DFT results

Sn₃Ge₄SeTe₆ in R3m, Se-site As, 1 in 4 by r²SCAN -> substitution energy 0.86 eV
Y3Ru2Au in P4/mmm, Cd substituting for Au, 1 in 4 by PET-OMAD-S (machine-learned potential) -> substitution energy 0.92 eV
Y₂Co₄GaGe₃ in C222, Ge-site Al (4-fold site), 1 in 9 by r²SCAN -> substitution energy 0.10 eV
Tl₄PbTe₃ in I4/mcm, Te-site Br (8-fold site), 1 in 12 by rMS-RPBEl (remark: doubtful) -> substitution energy -0.19 eV
HfSeTe in P3m1, Se-site As (site 1 of 4), 1 in 16 by rev-vdW-DF2 (remark: doubtful: it includes the strain energy of another functional's geometry) -> substitution energy 1.78 eV
SrBiAs in C2/c, Sr-site Eu, 1 in 10 by GGA-PBEsol -> substitution energy -0.19 eV
Pd₃Al in I4/mcm, Al-site Ge, 1 in 8 by PET-OMat-S (machine-learned potential) -> substitution energy 0.78 eV
Ti₂CoCu₃Al₂ in Pm, Al-site Zn (5-fold site), 1 in 8 by rev-vdW-DF2 (remark: doubtful: it includes the strain energy of another functional's geometry) -> substitution energy 0.55 eV
Ir2ZnGa in Fm-3m, Si substituting for Ga, 1 in 8 by r2SCAN+rVV10 -> substitution energy -0.72 eV
1T-TiS2 in P-3m1, Se substituting for S, 1 in 18 by LDA -> substitution energy 0.57 eV
Be₂SSe in P4̄m2, S-site Te, 1 in 16 by PET-OMat-S (machine-learned potential) -> substitution energy 1.77 eV
AlB₃N₄ in P4̄3m, B-site Ga, 1 in 12 by GGA-PBEsol -> substitution energy 1.72 eV
Nb₅Cu₄Si₄ in I4/m, Si-site Ge, 1 in 12 by PET-OMat-S (machine-learned potential) -> substitution energy 0.58 eV
Bi2Sb2STe5 in Cm, I substituting for Te (site 5 of 5), 1 in 15 by r2SCAN+D3(BJ) (remark: doubtful) -> substitution energy 0.10 eV
Na₂MgC₂O₆ in R3̄, C-site Si, 1 in 8 by LDA (remark: doubtful: it includes the strain energy of another functional's geometry) -> substitution energy -1.86 eV
FeIrO₄ in I4₁md, Fe-site Co, 1 in 4 by vdW-DF-cx (remark: doubtful: it includes the strain energy of another functional's geometry) -> substitution energy 0.69 eV